Simulation summary

Task: estimate the harmonic transition-state theory on rev-vdW-DF2 result for dissociation of adsorbed SiH₃N(CH₃)₂ into SiH₂N(CH₃)₂* and H* on Si-terminated MoSi₂(112) (tetragonal phase) bearing 2.4 (CH₃)₃CN per nm² (simulation cell of 1.65 nm² in the surface plane) (remark: this method missed its lab check on clean surfaces' barriers; may be too fast, as any rise to the separated fragments isn't counted).
Answer: 200 °C forward rate constant, log10(k/s⁻¹) -1.7, 300 °C forward rate constant, log10(k/s⁻¹) 0.4, 400 °C forward rate constant, log10(k/s⁻¹) 1.9 and log10 of the unblocked reaction probability per gas-surface encounter at 300 °C (no blocking by the layer) -12.7

Q: What does harmonic transition-state theory on r2SCAN+rVV10//rev-vdW-DF2 give for the reaction CH2OH* → CH2* + OH* on Co/Si-terminated CoSi2(110) (remark: the same calculation in rev-vdW-DF2 missed its lab check on barriers)?
A: The 200 °C forward rate constant, log10(k/s⁻¹) is 9.0, the 300 °C forward rate constant, log10(k/s⁻¹) is 9.8, the 400 °C forward rate constant, log10(k/s⁻¹) is 10.3 and the log10 kb (s⁻¹ per site, unit coverages) at 300 °C is -5.2.

Task: estimate the harmonic transition-state theory on optB88-vdW//rev-vdW-DF2 result for N₂H₄* dissociation to NH₂NH* + H* on CH₂CHCH₂/Ru(0001) with 2.9 CH₂CHCH₂ species/nm² (simulation cell of 1.02 nm² in the surface plane) (remark: the same calculation in rev-vdW-DF2 missed its lab check on clean surfaces' barriers).
Answer: 200 °C forward rate constant, log10(k/s⁻¹) 7.3, 300 °C forward rate constant, log10(k/s⁻¹) 8.4, 400 °C forward rate constant, log10(k/s⁻¹) 9.2 and log10 kb (s⁻¹ per site, unit coverages) at 300 °C 0.5

Task: estimate the harmonic transition-state theory on optB88-vdW//rev-vdW-DF2 result for the reaction Ti(N(CH3)2)3(Cp)* + H* → Ti(N(CH3)2)3* + CpH* on Si-terminated C54-TiSi2(111) precovered with 13.2 H per nm² (simulation cell of 1.82 nm² in the surface plane) (remark: the same calculation in rev-vdW-DF2 missed its lab check on clean surfaces' barriers; the surface itself rearranges; the layer rearranges into a lower form than its reference; the layer has a lower arrangement that the search missed; the search may have missed a lower arrangement of the layer; may include a further rebuilding of the surface; the barrier may be too low, as DFT didn't follow the whole path; only an estimate, as no saddle converged; may be too fast, as any rise to the separated fragments isn't counted).
Answer: common logarithm of the rate constant of the forward reaction in s⁻¹ per site, at 200 °C and unit coverages -3.4, common logarithm of the rate constant of the forward reaction in s⁻¹ per site, at 300 °C and unit coverages -0.6 and common logarithm of the rate constant of the forward reaction in s⁻¹ per site, at 400 °C and unit coverages 1.3

Q: What does harmonic transition-state theory on RPBE//rev-vdW-DF2 give for ligand detachment from adsorbed Ir(cyclo[CCHCHCHCH])(cod) to form Ir(cod)* and cyclo[CCHCHCHCH]* on Ir(211) (cod: 1,5-cyclooctadiene) (remark: an adsorbate's ring lies on the surface, and has nearly left its metal; no saddle, and the path may rise further)?
A: The 200 °C forward rate constant, log10(k/s⁻¹) is 7.6, the 300 °C forward rate constant, log10(k/s⁻¹) is 8.5 and the 400 °C forward rate constant, log10(k/s⁻¹) is 9.1.

Task: estimate the harmonic transition-state theory on RPBE//rev-vdW-DF2 result for the reaction dmap* + HI* → Hdmap* + I* on Cu(111) (Hdmap: 1-dimethylamino-2-propanol, dmap: 1-dimethylamino-2-propoxide) (remark: a lower path, on which other bonds change too, may exist).
Answer: common logarithm of the rate constant of the forward reaction in s⁻¹ per site, at 200 °C and unit coverages 7.0, common logarithm of the rate constant of the forward reaction in s⁻¹ per site, at 300 °C and unit coverages 7.9, common logarithm of the rate constant of the forward reaction in s⁻¹ per site, at 400 °C and unit coverages 8.5 and log10 kb (s⁻¹ per site, unit coverages) at 300 °C -4.7

Q: What does harmonic transition-state theory on rev-vdW-DF2 give for SiClF₃(a) → SiF₃(a) + Cl(a) on Si-terminated t-WSi₂(112) predosed to a coverage of 9.6 F atoms/nm² (simulation cell of 1.24 nm² in the surface plane) (remark: this method missed its lab check on clean surfaces' barriers; the surface itself rearranges; the barrier may be too high, as the path starts above the reactants' lowest state; the layer rearranges into a higher form than its reference, and a lower one may exist; may include a further rebuilding of the surface)?
A: The 200 °C forward rate constant, log10(k/s⁻¹) is -12.4, the 300 °C forward rate constant, log10(k/s⁻¹) is -8.2 and the 400 °C forward rate constant, log10(k/s⁻¹) is -5.2.

Q: What does harmonic transition-state theory on rev-vdW-DF2 give for the surface reaction (CH₃)₂NNH₂_ads → N(CH₃)₂_ads + NH₂_ads on Mo(110) with an O precoverage of 10.7 × 10¹⁴ atoms/cm² (simulation cell of 1.12 nm² in the surface plane) (remark: this method missed its lab check on clean surfaces' barriers; the layer rearranges into a higher form than its reference, and a lower one may exist; the layer has a lower arrangement that the search missed)?
A: The 200 °C forward rate constant, log10(k/s⁻¹) is 6.8, the 300 °C forward rate constant, log10(k/s⁻¹) is 8.0 and the 400 °C forward rate constant, log10(k/s⁻¹) is 8.8.

Q: What does harmonic transition-state theory on optB88-vdW//rev-vdW-DF2 give for the reaction RhHF5* + H* → RhF5* + H2* on Rh(111) (remark: the same calculation in rev-vdW-DF2 missed its lab check on barriers; the path's real top is probably higher; probably too high; only an estimate, as no saddle converged)?
A: The common logarithm of the rate constant of the forward reaction in s⁻¹ per site, at 200 °C and unit coverages is 13.0, the common logarithm of the rate constant of the forward reaction in s⁻¹ per site, at 300 °C and unit coverages is 13.1, the common logarithm of the rate constant of the forward reaction in s⁻¹ per site, at 400 °C and unit coverages is 13.1 and the log10 kb (s⁻¹ per site, unit coverages) at 300 °C is 8.8.

Task: estimate the harmonic transition-state theory on RPBE//rev-vdW-DF2 result for the reaction SiH2Cl2* → SiHCl2* + H* on Si-terminated TaSi2(10-12) precovered with 7.9 Br per nm² (1.53 nm² cell) (remark: the surface itself rearranges; an adsorbed state may be short-lived; it may split as it lands; the layer has a lower arrangement that the search missed; the layer rearranges into a higher form than its reference, and a lower one may exist; may include a further rebuilding of the surface; the barrier may be far too high, as the top wasn't joined to the reactant; no saddle, as the path falls straight to the products; the reactant is unbound in this method, so this means little).
Answer: 200 °C forward rate constant, log10(k/s⁻¹) -17.6, 300 °C forward rate constant, log10(k/s⁻¹) -12.8 and 400 °C forward rate constant, log10(k/s⁻¹) -9.4

Task: estimate the harmonic transition-state theory on RPBE//rev-vdW-DF2 result for the Ni(CH₂CHCH₂)₂* + H* → Ni(CH₂CHCH₂)* + CH₃CHCH₂* step on Ni/Si-terminated NiSi(010) in the b < a < c axis setting (remark: a much lower path may exist; only an estimate, as no saddle converged).
Answer: common logarithm of the rate constant of the forward reaction in s⁻¹ per site, at 200 °C and unit coverages -5.5, common logarithm of the rate constant of the forward reaction in s⁻¹ per site, at 300 °C and unit coverages -2.1, common logarithm of the rate constant of the forward reaction in s⁻¹ per site, at 400 °C and unit coverages 0.3 and log10 kb (s⁻¹ per site, unit coverages) at 300 °C -15.3

Q: What does harmonic transition-state theory on r2SCAN+rVV10//rev-vdW-DF2 give for the reaction ScHCp2* + H* → ScCp2* + H2* on Al/Sc-terminated Al3Sc(111) (remark: the same calculation in rev-vdW-DF2 missed its lab check on barriers; an adsorbate's ring lies on the surface, and has nearly left its metal; only an estimate, as no saddle converged)?
A: The common logarithm of the rate constant of the forward reaction in s⁻¹ per site, at 200 °C and unit coverages is -1.1, the common logarithm of the rate constant of the forward reaction in s⁻¹ per site, at 300 °C and unit coverages is 1.4 and the common logarithm of the rate constant of the forward reaction in s⁻¹ per site, at 400 °C and unit coverages is 3.1.